First-principles data

[PBEsol] V-Pd compound VPd11 (Cmmm): D(E) averaged from about 0.4 eV below to about 0.4 eV above EF = 1.168 states/eV per atom, modulus of rigidity (Hill average) = 71.83 GPa, Young's modulus E in the Hill approximation = 193.4 GPa, Poisson's ratio (Voigt–Reuss–Hill average) = 0.346, longitudinal sound velocity vl (polycrystalline) = 5.095 km/s, vt (polycrystal) = 2.469 km/s
[PBEsol] MgHfFe4 (F-43m): D(E) averaged from about 0.4 eV below to about 0.4 eV above EF = 0.854 states/eV per atom, spin polarization near EF = 1.58 %, largest atomic spin magnetic moment = 1.556 Bohr magnetons
[LDA] CaAuZn3 (C2/c): D(E) averaged from about 0.4 eV below to about 0.4 eV above EF = 0.436 states/eV per atom
[PBEsol] La-Ga compound La9Ga4 (I4/m): D(E) averaged from about 0.4 eV below to about 0.4 eV above EF = 1.082 states/eV per atom, modulus of rigidity (Hill average) = 16.57 GPa, Young's modulus E in the Hill approximation = 43.98 GPa, elastic constant C11 = 63.67 GPa, elastic constant C12 = 46.36 GPa, elastic constant C13 = 33.25 GPa
[PBEsol] TiCuAl4 (I4/mmm), neutral Cu vacancy, 24-atom cell: D(E) averaged from about 0.4 eV below to about 0.4 eV above EF = 0.866 states/eV per atom
[r2SCAN+SOC] Ir-Ni-Cu-Al compound Ir2NiCu2Al5 (Amm2): D(E) averaged from about 0.4 eV below to about 0.4 eV above EF = 0.272 states/eV per atom
[r2SCAN] Mo-Mn-Ir compound MoMnIr2 (P4/mmm), neutral interstitial N (N_i), 32-site supercell (remark: doubtful): D(E) averaged from about 0.4 eV below to about 0.4 eV above EF = 0.636 states/eV per atom, spin polarization near EF = -1.28 %, net spin magnetization integrated over the cell = 11.07 Bohr magnetons, largest atomic spin magnetic moment = 2.747 Bohr magnetons
[HISS] Ca-La-Pt compound CaLa3Pt2 (Pmc2_1): D(E) averaged from about 0.4 eV below to about 0.4 eV above EF = 0.742 states/eV per atom
[rVV10] Nb-Co-Al compound NbCoAl5 (P4/mmm), neutral Nb-on-Co antisite defect (NbCo), 28-site supercell: D(E) averaged from about 0.4 eV below to about 0.4 eV above EF = 0.553 states/eV per atom
[r2SCAN+SOC] hafnium zirconium titanium nitride HfZr3Ti4N4 (Pm), substitutional O on the N site (ON) (next to 5 Ti and 1 Zr), 1 in every 8 substituted: D(E) averaged from about 0.4 eV below to about 0.4 eV above EF = 0.475 states/eV per atom
[PBEsol] fcc iron, substitutional Ag (AgFe), 1 in every 27 substituted (remark: doubtful): D(E) averaged from about 0.4 eV below to about 0.4 eV above EF = 1.389 states/eV per atom, spin polarization near EF = 1.21 %, net spin magnetization integrated over the cell = 6.498 Bohr magnetons, largest atomic spin magnetic moment = 1.345 Bohr magnetons
[r2SCAN+SOC] MoSi2-type PdTi2, substitutional La on the Ti site (LaTi), La doping level: 10%: D(E) averaged from about 0.4 eV below to about 0.4 eV above EF = 0.834 states/eV per atom
[PBEsol] Sr-Ag-Ga compound SrAgGa6 (P4/mmm): D(E) averaged from about 0.4 eV below to about 0.4 eV above EF = 0.280 states/eV per atom, largest normal-mode wavenumber at the simulation cell's Brillouin-zone center = 226.8 cm-1
[LDA] CaPd12Sn3 (P4/mmm), Sb substituting for Sn (site 2 of 2), 1 in 6: D(E) averaged from about 0.4 eV below to about 0.4 eV above EF = 0.503 states/eV per atom
[vdW-DF2] iron cobalt germanide Fe2CoGe (F-43m), substitutional Ga on the Co site (GaCo), 1 in every 8 substituted: D(E) averaged from about 0.4 eV below to about 0.4 eV above EF = 0.738 states/eV per atom, spin polarization near EF = -12.57 %, net spin magnetization integrated over the cell = 40.64 Bohr magnetons, largest atomic spin magnetic moment = 2.654 Bohr magnetons
[GAM] VCoSi (P63mc), W substituting for V, 1 in 12: D(E) averaged from about 0.4 eV below to about 0.4 eV above EF = 0.636 states/eV per atom
[PBEsol] Pt-Pd compound Pt3Pd7 (P-1): D(E) averaged from about 0.4 eV below to about 0.4 eV above EF = 1.631 states/eV per atom
[rVV10] Sn3S4Te2 (C2/m): D(E) averaged from about 0.4 eV below to about 0.4 eV above EF = 0.233 states/eV per atom, largest normal-mode wavenumber at the simulation cell's Brillouin-zone center = 281.1 cm-1
[rVV10] TaHf3S2Te3Se3 (Pm): D(E) averaged from about 0.4 eV below to about 0.4 eV above EF = 0.387 states/eV per atom, modulus of rigidity (Hill average) = 20.56 GPa, Young's modulus E in the Hill approximation = 51.15 GPa, largest normal-mode wavenumber at the simulation cell's Brillouin-zone center = 294.6 cm-1, ΔH_mix relative to Hf3TaS2Se6 (P2/m) and Hf3TaS2Te6 (P2/m) = 7.870 meV atom⁻¹, Poisson's ratio (Voigt–Reuss–Hill average) = 0.244
[r2SCAN] strontium copper oxide Sr3Cu2O5 (Immm), substitutional F on the O site (FO) (site 2 of 3), 1 in every 25 substituted: D(E) averaged from about 0.4 eV below to about 0.4 eV above EF = 0.190 states/eV per atom
[optB86b-vdW] Ca-Zn-In compound Ca3Zn8In3 (C2/m), substitutional Cd on the In site (CdIn) (8-fold site), 1 in every 6 substituted: D(E) averaged from about 0.4 eV below to about 0.4 eV above EF = 0.398 states/eV per atom
[HSE06] MAX-phase GaMo2C, substitutional Sb on the Mo site (SbMo), 1 in every 16 substituted: D(E) averaged from about 0.4 eV below to about 0.4 eV above EF = 0.454 states/eV per atom
[PBEsol] EuS2 (Immm): D(E) averaged from about 0.4 eV below to about 0.4 eV above EF = 1.479 states/eV per atom, spin polarization near EF = 95.56 %, largest atomic spin magnetic moment = 6.230 Bohr magnetons
[vdW-DF2] Au-Ga-Sn compound Au4Ga3Sn3 (P3m1) (remark: doubtful): D(E) averaged from about 0.4 eV below to about 0.4 eV above EF = 0.366 states/eV per atom